transition-state theory on rev-vdW-DF2//r²SCAN+rVV10 gives the reaction HfCpCl3 → Hf(C5H5)Cl2* + Cl* (HfCpCl3 = trichloro(cyclopentadienyl)hafnium) at a full inhibitor layer of aniline (bound by aniline → C6H6N* + ½ H2; 2.0 per nm²) on bare (110) face of tungsten (10 Pa gas pressure, 1.48 nm² cell) (remark: not checked against measurements; from a constrained structure, not a true saddle; the product can fall back, so it assumes a further step that takes 1 s; with estimated vibrations) a log10 of net reaction events per site per second at 150 °C, disregarding competing reactions of -5.0, a log10 of net reaction events per site per second at 250 °C, disregarding competing reactions of -6.9 and a log10 of net reaction events per site per second at 350 °C, disregarding competing reactions of -8.2. PBE0-D3(BJ)//ωB97X-D3(BJ) gives the loss of H⁻ from CH₂FI on gas-phase electron attachment to leave neutral CHFI (remark: not checked against measurements) a thermochemical threshold at 0 K of 3.45 eV. ωB97M-V//ωB97X-D3(BJ) predicts that gaseous MgCl(OiPr) (name: chloro(isopropoxo)magnesium) has a ΔE for cation relaxation from the neutral equilibrium structure of -0.45 eV and an energy change on structural relaxation of the anion after vertical electron attachment of -0.46 eV. HSE gives vacancy-mediated In diffusion on the La sublattice in hexagonal La₂O₃ (path: the lowest for long-range travel within one plane, charge -3) (remark: a rival form or path lies close; not checked against measurements) a migration volume (positive if pressure raises the barrier) of 2.6 Å³, a biaxial strain sensitivity of the activation energy for migration, (001) plane, tension positive of 93 meV/%, a (∂Em/∂ε)_min over orientations, uniaxial stress along [100], tension positive of -30 meV/% and a max. dE_m/dε over orientations (uniaxial stress ∥ [100], tensile ε > 0) of 91 meV/%. GGA-PBEsol predicts that the band of the O-H stretch of hydrogen-bonded OH bonded to Si (the highest in wavenumber of 3 such; one mode per cell) at the reacting site after the step O-H* + SiMe3(NMe2) → O-SiMe2(NMe2)* + CH4 on SiO₂ (amorphous, surface OH: 4.1 nm⁻²) (in-plane cell area of 1.5 nm²) (remark: not checked against measurements; one small patch, and a learned potential made the glass; the product may have lower forms) has a per-cell infrared absorption intensity for light polarized normal to the surface of 13 km/mol. RPBE predicts that Ir (Fm-3m) (in hydrostatic tension) (remark: not checked against measurements; in r2SCAN an instability sets in before the peak) has a theoretical strength in hydrostatic tension at the first true-stress peak of 45.5 GPa and an average linear strain (engineering) at peak stress of 12 %. LDA on r²SCAN+rVV10 geometries gives the 180° domain wall on (11-20) in wurtzite SiC (the armchair inversion boundary, at -4% biaxial strain across the polar axis) (remark: not checked against measurements) a wall energy of 685.7 mJ/m² and an Ea for one-step motion of the whole domain wall, per unit area of 712.6 mJ/m². PBE0-D3(BJ)//ωB97X-D3(BJ) predicts that cleavage of the Ta(OH)₂–O bond in gas-phase TaO(OH)₂ (remark: not checked against measurements; a ground state's spin is unsure) has a bond dissociation energy D_0 of 7.81 eV. r²SCAN predicts that an O atom (bonded to 1 Ga and 3 Zn; to 1 In, 1 Ga and 2 Zn without the defect; 2.13 Å from the defect) at interstitial H (charge -1; as a hydroxyl; nearest metals Zn at 2.3 Å, Zn at 2.5 Å, In at 2.6 Å, In at 2.6 Å and Ga at 3.0 Å) in a-InGaZnO₄ obtained at a quenching rate of 3 K ps⁻¹ (remark: such values missed their lab check; a learned potential made the glass; it may ionize in a larger cell; metals trap two of the electrons, and in HSE06 such forms are almost never as stable as charge +1) has an oxygen-17 quadrupolar coupling C_Q of 1.63 MHz and a quadrupolar asymmetry of 0.76. r²SCAN on r²SCAN+rVV10 geometries gives a C atom (bonded to H and 2 C, and to Ti of the surface; one of 2 alike) of intact adsorbed thiophene on pristine TiN(100) (adsorbate coverage of 0.86 per nm²) a net Bader charge of the carbon atom in the ground state of -0.09 e, a Bader charge of C with the core hole (hole charge included) of -1.26 e and a ΔN_Bader of the adsorbate (core-hole state minus ground state, overestimates charge transfer) of 0.68. harmonic transition-state theory on RPBE//rev-vdW-DF2 gives the reaction SiH3CH3* → SiH2CH3* + H* on Si-terminated tetragonal WSi2(112) a base-10 logarithm of the per-site reverse rate constant in s⁻¹ at 300 °C and unit coverages of -1.4 and a log10 of the reactive sticking coefficient at 300 °C of -8.2. DD-RSH-CAM gives Si on the Cd site in wurtzite CdSe (remark: spin-orbit coupling matters here, and is left out) a transition level ε(0/2+) measured from the VBM of 2.01 eV and a transition level ε(0/2+) measured down from the CBM of 0.09 eV.